1. C14H8Se2 (P21/c, no. 14): rVV10 G_Hill 5.33 GPa, Young's modulus (Voigt–Reuss–Hill average) 14.06 GPa, isotropic Poisson ratio (VRH) 0.318
2. Zn3Hg2Se5 (R3m): SevenNet-l3i5 (machine-learned potential) G_Hill 16.90 GPa, Young's modulus (Voigt–Reuss–Hill average) 45.54 GPa, second-order elastic constant C11 73.51 GPa, second-order elastic constant C12 36.91 GPa, second-order elastic constant C13 34.11 GPa, second-order elastic constant C33 92.24 GPa
3. Pd6HfGe4 (palladium hafnium germanide) (P-6m2, no. 187): PET-OMat-S (machine-learned potential) G_Hill 31.68 GPa, Young's modulus (Voigt–Reuss–Hill average) 88.69 GPa, second-order elastic constant C11 190.9 GPa, second-order elastic constant C12 115.0 GPa, second-order elastic constant C13 140.2 GPa, second-order elastic constant C33 155.4 GPa
4. MnSnCl6 (manganese tin chloride) (P312, no. 149): DFT (PBEsol) (remark: not the ground state) G_Hill 18.70 GPa, Young's modulus (Voigt–Reuss–Hill average) 47.94 GPa, second-order elastic constant C11 57.65 GPa, second-order elastic constant C12 23.76 GPa, second-order elastic constant C13 25.05 GPa, second-order elastic constant C33 67.91 GPa
5. Mg-Pd-Ag compound MgPd2Ag (Fm-3m, no. 225): MACE-MPA-0 (machine-learned potential) G_Hill 19.37 GPa, Young's modulus (Voigt–Reuss–Hill average) 54.64 GPa, ΔE (vs. P4/mmm phase) 30.33 meV atom⁻¹, isotropic Poisson ratio (VRH) 0.410
6. TaSTe (F-43m): PET-OMat-S (machine-learned potential) (remark: doubtful: the cell is unstable against strain in DFT) G_Hill 14.18 GPa, Young's modulus (Voigt–Reuss–Hill average) 39.27 GPa, second-order elastic constant C11 73.47 GPa, second-order elastic constant C12 48.44 GPa, second-order elastic constant C44 15.41 GPa, isotropic Poisson ratio (VRH) 0.385
7. Mg-Ga-Al compound MgGa6Al (P4/mmm, no. 123): PET-OMat-S (machine-learned potential) G_Hill 7.40 GPa, Young's modulus (Voigt–Reuss–Hill average) 21.08 GPa, second-order elastic constant C11 56.65 GPa, second-order elastic constant C12 43.39 GPa, second-order elastic constant C13 40.17 GPa, second-order elastic constant C33 59.60 GPa
8. Ca-Ag-Al compound Ca5Ag4Al (P4/mmm, no. 123): r2SCAN meta-GGA G_Hill 19.97 GPa, Young's modulus (Voigt–Reuss–Hill average) 51.45 GPa, second-order elastic constant C11 58.23 GPa, second-order elastic constant C12 31.41 GPa, second-order elastic constant C13 31.49 GPa, second-order elastic constant C33 59.58 GPa
9. Cr-Ni-Pb compound CrNi6Pb (P4/mmm, no. 123): MACE-MPA-0 (machine-learned potential) G_Hill 71.19 GPa, Young's modulus (Voigt–Reuss–Hill average) 186.3 GPa, second-order elastic constant C11 248.2 GPa, second-order elastic constant C12 123.2 GPa, second-order elastic constant C13 127.1 GPa, second-order elastic constant C33 213.7 GPa
10. BaTeCl6 (C2, no. 5): PET-MAD-S 1.6 (machine-learned potential) G_Hill 5.83 GPa, Young's modulus (Voigt–Reuss–Hill average) 15.61 GPa, isotropic Poisson ratio (VRH) 0.339, vL (polycrystal) 2.702 km/s, transverse wave speed cT in a polycrystalline solid 1.332 km/s, θD from elastic constants 143.0 K
11. Ni7AlGe2 (nickel aluminum germanide) (I4/mmm, no. 139): PET-OMat-S (machine-learned potential) G_Hill 53.96 GPa, Young's modulus (Voigt–Reuss–Hill average) 145.6 GPa, second-order elastic constant C11 204.9 GPa, second-order elastic constant C12 129.8 GPa, second-order elastic constant C13 146.9 GPa, second-order elastic constant C33 193.4 GPa
12. Mg2Al2ZnS6 (magnesium aluminum zinc sulfide) (C2/m, no. 12): PET-OMat-S (machine-learned potential) G_Hill 46.03 GPa, Young's modulus (Voigt–Reuss–Hill average) 110.6 GPa, isotropic Poisson ratio (VRH) 0.202, vL (polycrystal) 6.411 km/s, transverse wave speed cT in a polycrystalline solid 3.920 km/s, θD from elastic constants 490.2 K
13. Ta2PtSiGe (I4/m, no. 87): PET-OMat-S (machine-learned potential) G_Hill 66.68 GPa, Young's modulus (Voigt–Reuss–Hill average) 179.1 GPa, second-order elastic constant C11 288.9 GPa, second-order elastic constant C12 155.3 GPa, second-order elastic constant C13 146.6 GPa, second-order elastic constant C33 246.6 GPa
14. Nb-W compound Nb7W5 (Cmmm, no. 65): PET-OMat-S (machine-learned potential) G_Hill 50.14 GPa, Young's modulus (Voigt–Reuss–Hill average) 139.6 GPa, isotropic Poisson ratio (VRH) 0.392, vL (polycrystal) 4.741 km/s, transverse wave speed cT in a polycrystalline solid 1.998 km/s, θD from elastic constants 260.1 K
15. SeO3 (R-3c, no. 167): PET-MAD-S 1.6 (machine-learned potential) G_Hill 151.1 GPa, Young's modulus (Voigt–Reuss–Hill average) 338.1 GPa, second-order elastic constant C11 310.2 GPa, second-order elastic constant C12 1.35 GPa, second-order elastic constant C13 91.40 GPa, second-order elastic constant C33 375.4 GPa
16. Co-Ir-Ni compound Co3IrNi4 (P4/mmm, no. 123): MACE-MPA-0 (machine-learned potential) G_Hill 116.3 GPa, Young's modulus (Voigt–Reuss–Hill average) 300.0 GPa, second-order elastic constant C11 413.9 GPa, second-order elastic constant C12 136.4 GPa, second-order elastic constant C13 179.0 GPa, second-order elastic constant C33 324.9 GPa